Simulation summary

Ba2YTaO6 (I4/m), partner: Ag(001), face: (1 1 0) by r²SCAN => r²SCAN adhesion energy per unit area on silver (001) 0.63 J m⁻²